DFT results

| compound | symmetry | system | method | remark | result |
|---|---|---|---|---|---|
| hexagonal molybdenum monocarbide | P-6m2 | In diffusion by exchange with a vacancy, Mo-site substitutional–vacancy pair, vacancy also on the Mo site | r2SCAN | - | QTAIM (Bader) net atomic charge of In at the saddle point 1.20 e; μ(In) at the transition state 0 μB; transition-state relaxation volume 5.5 Å3; d_min(In-C) at the TS 2.28 Å; d_min(In-Mo) at the TS 2.80 Å |
| NiSi | Pnma | added In atom, having taken the site of one Ni, which it pushed off | r2SCAN | - | q_Bader(In) 0.53 e; atomic magnetic moment of indium 0 μB; relaxation volume 27.4 Å3; shortest In-Ni interatomic distance 2.48 Å; shortest In-Si interatomic distance 2.53 Å |
| Rh | Fm-3m | cleavage through a sheet of In on Rh sites in the (111) plane, 4.0 In per nm² or 1 per 4 primitive cells of the plane, neutral cell, cut between atomic planes 2.19 Å apart, with In on the relaxed surface after cleaving | r2SCAN | r2SCAN probably overstates the clean faces' magnetism | q_Bader(In) 0.64 e; shortest In-Rh interatomic distance 2.742 Å; height h_In above the highest host surface atom 0.54 Å |
| orthorhombic iridium monosilicide | Pnma | In diffusion by exchange with a vacancy, Si sublattice, paired with V_Si, lattice parameters b < a < c | r2SCAN | - | QTAIM (Bader) net atomic charge of In at the saddle point 0.85 e; μ(In) at the transition state 0 μB; transition-state relaxation volume 6.6 Å3; d_min(In-Ir) at the TS 2.62 Å; d_min(In-Si) at the TS 2.78 Å |
| zincblende indium(III) phosphide | - | P-on-In antisite adjacent to an O dopant on a P site (PIn–OP), charge +1, atom: In with 1 O at 2.17 Å and 3 P at 2.55 to 2.58 Å, 2.2 Å from the defect | r2SCAN | - | net Bader charge on In in the ground state 1.02 e; shift in the QTAIM atomic charge of In from its value in the defect-free crystal 0.20 e |
| In interstitial in a-Ga2O3 | - | q = +3, cell-to-cell mean | r2SCAN | a learned potential made the glass | Bader charge of In in the initial-state minimum before the hop 1.98 e; M_tot (initial state of migration) 0.0 μB; nearest-neighbor distance of In in the initial state of migration 2.08 Å; elastic strain energy of the glass network at the start of migration 5.00 eV |
| substitutional indium on an ruthenium site in a-Ru72B28 | - | mean of the per-site values | r2SCAN | a learned potential made the glass | net atomic charge of In from Bader analysis 0.70 e; V_Bader(In) 13.5 Å3; on-site magnetic moment of In 0 μB; NN distance around In 2.46 Å |
| bixbyite In2O3 | Ia-3 | Ga on In's site next to Si on In's site, charge +1, on the In site with 6 O at 2.13 to 2.23 Å | r2SCAN | - | Q_In (Bader, single atom at r = 2.9 Å from the defect centre) 1.93 e; Q_O (Bader, single atom at r = 2.9 Å from the defect centre) -1.28 e; Q_O (Bader, single atom at r = 3.3 Å from the defect centre) -1.49 e; O Bader charge averaged over 2 atoms located 3.5 Å from the center of the defect -1.29 e; Q_O (Bader, single atom at r = 3.9 Å from the defect centre) -1.27 e; Q_In (Bader, single atom at r = 3.9 Å from the defect centre) 1.94 e |
| Ru2Al3 | I4/mmm | In migration by the vacancy mechanism, on Al's site, paired with a vacancy of Al | r2SCAN | - | net atomic charge of In from Bader analysis, lowest-energy state 0.45 e; magnetic moment of In in the lowest-energy state 0 μB; relaxation volume in the lowest-energy state 0.7 Å3; nearest indium-ruthenium separation in the lowest-energy state 2.65 Å; nearest indium-aluminum separation in the lowest-energy state 2.89 Å |
| hydroxylated wz-ZnO(0001) (5.6 μ-OH nm⁻²) | - | In atom (in C10H14InO4; bonded to 4 O, and to 2 O of the surface) of the adsorbed product of the step O-H* + In(acac)3 → O-In(acac)2* + Hacac, adsorbed at a surface density of 0.92 × 10¹⁴ per cm² | r2SCAN on r2SCAN+rVV10 geometries | the slab has an unscreened polarization field; the product may have lower forms | In Bader charge (ground state) 2.01 e; Bader charge on core-ionised In, counting the hole's positive charge 2.47 e; core-hole-induced increase in the adsorbate's Bader electron count (overestimates CT) 0.28 |
| clean Ge(100)-p(2×2) with buckled dimers | - | In atom (in C2H6In; bonded to 2 C, and to 2 Ge of the surface) of the adsorbed product of the step InMe3 → InMe2* + Me*, adsorbed at a surface density of 0.78 × 10¹⁴ per cm² | r2SCAN on r2SCAN+rVV10 geometries | the product may have lower forms | In Bader charge (ground state) 1.00 e; Bader charge on core-ionised In, counting the hole's positive charge 1.15 e; core-hole-induced increase in the adsorbate's Bader electron count (overestimates CT) 0.60 |